First-principles data

## BiSBr [P3m1]
G₀W₀@r²SCAN (with r²SCAN's spin-orbit coupling added) results
smallest direct bandgap in single-shot GW (G₀W₀) with spin–orbit effects: 1.70 eV
calculated E_g,dir − E_g (G0W0+SOC): 0.02 eV

## delafossite AlAuO2 [R-3m, no. 166]
G₀W₀@r²SCAN (with r²SCAN's spin-orbit coupling added) results
smallest direct bandgap in single-shot GW (G₀W₀) with spin–orbit effects: 2.50 eV
calculated E_g,dir − E_g (G0W0+SOC): 0.79 eV

## orthorhombic ZnBeH4 [C222_1, no. 20]
G₀W₀@r²SCAN (with r²SCAN's spin-orbit coupling added) results
smallest direct bandgap in single-shot GW (G₀W₀) with spin–orbit effects: 6.58 eV
calculated E_g,dir − E_g (G0W0+SOC): 0.00 eV

## tetragonal TaLi5Si2O9 [P4mm, no. 99]
G₀W₀@r²SCAN (with r²SCAN's spin-orbit coupling added) results
smallest direct bandgap in single-shot GW (G₀W₀) with spin–orbit effects: 6.24 eV
calculated E_g,dir − E_g (G0W0+SOC): 0.30 eV

## orthorhombic NaKTe [Pnma, no. 62]
G₀W₀@r²SCAN (with r²SCAN's spin-orbit coupling added) results
smallest direct bandgap in single-shot GW (G₀W₀) with spin–orbit effects: 3.71 eV
calculated E_g,dir − E_g (G0W0+SOC): 0.00 eV

## tetragonal Zn3Te2I2 [P-4m2, no. 115]
G₀W₀@r²SCAN (with r²SCAN's spin-orbit coupling added) results
smallest direct bandgap in single-shot GW (G₀W₀) with spin–orbit effects: 2.92 eV
calculated E_g,dir − E_g (G0W0+SOC): 0.00 eV

## rhombohedral PdPbF6 [R-3, no. 148]
G₀W₀@r²SCAN (with r²SCAN's spin-orbit coupling added) results
smallest direct bandgap in single-shot GW (G₀W₀) with spin–orbit effects: 4.60 eV
calculated E_g,dir − E_g (G0W0+SOC): 0.36 eV

## demicheleite-(I) (BiSI) [Pnma]
G₀W₀@r²SCAN (with r²SCAN's spin-orbit coupling added) results
smallest direct bandgap in single-shot GW (G₀W₀) with spin–orbit effects: 1.92 eV
calculated E_g,dir − E_g (G0W0+SOC): 0.03 eV

## tetragonal BiPbLiF8 [I-4, no. 82]
G₀W₀@r²SCAN (with r²SCAN's spin-orbit coupling added) results
smallest direct bandgap in single-shot GW (G₀W₀) with spin–orbit effects: 5.16 eV
calculated E_g,dir − E_g (G0W0+SOC): 0.00 eV

## Y(CO3)(OH) [Fdd2]
G₀W₀@r²SCAN (with r²SCAN's spin-orbit coupling added) results
smallest direct bandgap in single-shot GW (G₀W₀) with spin–orbit effects: 8.57 eV
calculated E_g,dir − E_g (G0W0+SOC): 0.09 eV

## cubic CsIO3 [I-43m, no. 217]
G₀W₀@r²SCAN (with r²SCAN's spin-orbit coupling added) results
smallest direct bandgap in single-shot GW (G₀W₀) with spin–orbit effects: 5.11 eV
calculated E_g,dir − E_g (G0W0+SOC): 0.00 eV

## KOCN [Ima2]
G₀W₀@r²SCAN results
smallest direct bandgap in single-shot GW (G₀W₀) with spin–orbit effects: 8.49 eV
calculated E_g,dir − E_g (G0W0+SOC): 0.12 eV

## triclinic Sc2Li4Si2O9 [P1, no. 1]
G₀W₀@r²SCAN results
smallest direct bandgap in single-shot GW (G₀W₀) with spin–orbit effects: 7.68 eV
calculated E_g,dir − E_g (G0W0+SOC): 0.06 eV